r2SCAN meta-GGA predicts that CoPd₆Zn (P4/mmm, no. 123) has a first-neighbor distance r(Co–Pd) of 2.71 Å, a Pd–Pd nearest-neighbor distance of 2.71 Å and a first-neighbor distance r(Pd–Zn) of 2.71 Å.
r2SCAN+rVV10 predicts that Y₂GeAt₂ (R3̄m, no. 166) has a first-neighbor distance r(Y–Ge) of 2.90 Å and a first-neighbor distance r(Y–At) of 3.24 Å.
r2SCAN meta-GGA gives LiCe4OS6 (P63mc) a first-neighbor distance r(Ce–O) of 2.35 Å, a first-neighbor distance r(Li–S) of 2.47 Å and a first-neighbor distance r(Ce–S) of 2.80 Å.
r2SCAN meta-GGA predicts that Au₄Ga (Cmmm, no. 65) has a first-neighbor distance r(Au–Ga) of 2.63 Å.